Calculated properties

Q: What does r2SCAN+U shifted to the HSE06 gap give for Co2F7K2Na in No. 5?
A: The refractive index at long wavelengths is 1.45, the electronic permittivity is 2.10, the refractive index at 589 nm is 1.46, the birefringence at long wavelengths is 0.003, the birefringence at 589 nm is 0.003 and the Abbe number is 73.

Task: estimate the r2SCAN+rVV10 shifted to the HSE06 gap result for I2K4S in No. 139.
Answer: refractive index at long wavelengths 1.69, electronic permittivity 2.84, refractive index at 589 nm 1.75, birefringence at long wavelengths 0.008, birefringence at 589 nm 0.004 and onset of direct absorption at 1 per μm 2.62 eV

Task: estimate the r2SCAN+U shifted to the HSE06 gap result for BaGeMoO5 in No. 15.
Answer: refractive index at long wavelengths 2.67, electronic permittivity 7.13, birefringence at long wavelengths 1.706, birefringence at 589 nm 1.540, onset of direct absorption at 1 per μm 1.23 eV and calculated onset above band gap 0.01 eV

Task: estimate the r2SCAN shifted to the HSE06 gap result for CaCuNpSe3 in No. 63.
Answer: refractive index at long wavelengths 2.70, electronic permittivity 7.31, refractive index at 589 nm 2.94, birefringence at long wavelengths 0.229, birefringence at 589 nm 0.231 and onset of direct absorption at 1 per μm 1.48 eV

Task: estimate the r2SCAN+U shifted to the HSE06 gap result for CdMn2O4 in I41/amd.
Answer: refractive index at long wavelengths 2.13, electronic permittivity 4.53, refractive index at 589 nm 2.22, birefringence at long wavelengths 0.246, birefringence at 589 nm 0.255 and Abbe number 15

Q: What does r2SCAN+rVV10 shifted to the HSE06 gap give for CmHI2 in No. 160?
A: The refractive index at long wavelengths is 2.28, the electronic permittivity is 5.21, the refractive index at 589 nm is 2.37, the birefringence at long wavelengths is 0.018, the birefringence at 589 nm is 0.027 and the Abbe number is 20.

Task: estimate the r2SCAN shifted to the HSE06 gap result for Fe3MnTe4 in No. 8.
Answer: refractive index at long wavelengths 3.06, electronic permittivity 9.37, refractive index at 589 nm 3.47, birefringence at long wavelengths 0.077, birefringence at 589 nm 0.922 and onset of direct absorption at 1 per μm 1.55 eV

Task: estimate the r2SCAN+rVV10 shifted to the HSE06 gap result for PtF4 in P2/c.
Answer: refractive index at long wavelengths 1.78, electronic permittivity 3.17, refractive index at 589 nm 1.82, birefringence at long wavelengths 0.148, birefringence at 589 nm 0.159 and Abbe number 29